Calculated properties

Compound & System & Method & Remark & ²H quadrupole coupling C_Q (eQV_zz/h) [MHz] & EFG asymmetry parameter η \\
\hline
amorphous ternary oxide containing indium and gallium in a mole ratio of 1 to 5 & H atom (neighbours Ga at 1.58 Å (which has 3 O), Ga at 1.75 Å (3 O); nearest O at 2.37 and 2.58 Å) at an O vacancy holding one H (charge +1; as H on metal; the missing O was bonded to 3 Ga; nearest metals Ga at 1.5 Å, Ga at 1.9 Å, Ga at 3.4 Å, Ga at 3.6 Å and Ga at 3.6 Å) & LAK on r2SCAN geometries & such values missed their lab check, which had only other elements; a learned potential made the glass; includes a lasting rearrangement of the glass & 0.100 & 0.20 \\
amorphous Ga2O3 & H atom (neighbours Ga at 1.55 Å (which has 4 O), Ga at 1.95 Å (3 O); nearest O at 2.54 and 2.55 Å) at an O vacancy holding one H (charge -1; as H on metal; the missing O was bonded to 3 Ga; nearest metals Ga at 1.5 Å, Ga at 1.8 Å, Ga at 2.2 Å, Ga at 3.3 Å and Ga at 3.4 Å) & HSE06 on r2SCAN geometries & such values missed their lab check, which had only other elements; a learned potential made the glass; metals trap two of the electrons & 0.086 & 0.20 \\
In-Ga-Zn oxide (amorphous, 1:1:2 metal atomic ratio) & H atom (neighbours Zn at 1.69 Å (which has 3 O), Zn at 1.72 Å (3 O); nearest O at 2.60 and 2.84 Å) at an O vacancy holding one H (charge +1; as H on metal; the missing O was bonded to 1 Ga and 3 Zn; nearest metals Zn at 1.8 Å, Zn at 1.8 Å, Zn at 2.2 Å, Ga at 2.7 Å and Zn at 3.3 Å) & LAK on r2SCAN geometries & such values missed their lab check, which had only other elements; a learned potential made the glass & 0.056 & 0.40 \\
In-Ga-Zn oxide (amorphous, 3:1:1 metal atomic ratio) & H atom (of a hydroxyl; nearest O at 0.975 and 1.89 Å; its O has Zn at 1.97 Å (which has 4 O), In at 2.17 Å (6 O), In at 2.60 Å (6 O)) at interstitial H (charge -1; as a hydroxyl; nearest metals Zn at 2.4 Å, In at 2.6 Å, Ga at 2.6 Å, In at 2.7 Å and In at 2.9 Å) & HSE06 on r2SCAN geometries & such values missed their lab check, which had only other elements; a learned potential made the glass; metals trap two of the electrons, and in HSE06 such forms are almost never as stable as charge +1; includes a lasting rearrangement of the glass & 0.263 & 0.04 \\
In-Ga-Zn oxide (amorphous, 4:1:1 metal atomic ratio) & H atom (of a hydroxyl; nearest O at 0.988 and 1.83 Å; its O has In at 2.16 Å (which has 6 O), In at 2.23 Å (5 O), In at 2.51 Å (6 O)) at interstitial H (charge +1; as a hydroxyl; nearest metals Ga at 2.6 Å, In at 2.6 Å, In at 2.8 Å, In at 3.0 Å and In at 3.3 Å) & LAK on r2SCAN geometries & such values missed their lab check, which had only other elements; a learned potential made the glass; the structure isn't a minimum in HSE06; includes a lasting rearrangement of the glass & 0.225 & 0.07 \\
amorphous ternary oxide containing gallium and zinc in a mole ratio of 1 to 2 & H atom (of a hydroxyl; nearest O at 0.969 and 2.35 Å; its O has Zn at 1.94 Å (which has 4 O), Zn at 2.05 Å (4 O), Zn at 2.25 Å (3 O)) at interstitial H (charge -1; as a hydroxyl; nearest metals Zn at 2.3 Å, Zn at 2.4 Å, Zn at 2.4 Å, Zn at 2.7 Å and Ga at 2.9 Å) & HSE06 on r2SCAN geometries & such values missed their lab check, which had only other elements; a learned potential made the glass; it may ionize in a larger cell; metals trap two of the electrons, and in HSE06 such forms are almost never as stable as charge +1; includes a lasting rearrangement of the glass & 0.293 & 0.06 \\
amorphous ternary oxide containing gallium and zinc in a mole ratio of 2 to 1 & H atom (neighbours Ga at 1.54 Å (which has 3 O); nearest O at 2.46 and 2.59 Å) at interstitial H (charge -1; as H on metal; nearest metals Ga at 1.5 Å, Ga at 2.6 Å, Ga at 2.8 Å, Ga at 3.1 Å and Zn at 3.1 Å) & r2SCAN & such values missed their lab check, which had only other elements; a learned potential made the glass; usually not the lowest form at this charge; includes a lasting rearrangement of the glass & 0.083 & 0.08 \\
amorphous ternary oxide containing indium and zinc in a mole ratio of 1 to 2 & H atom (neighbours Zn at 1.64 Å (which has 4 O), In at 1.83 Å (4 O); nearest O at 2.55 and 2.57 Å) at interstitial H (charge -1; as H on metal; nearest metals Zn at 1.6 Å, In at 1.8 Å, Zn at 2.3 Å, Zn at 3.3 Å and In at 3.4 Å) & r2SCAN & such values missed their lab check, which had only other elements; a learned potential made the glass; usually not the lowest form at this charge & 0.059 & 0.48 \\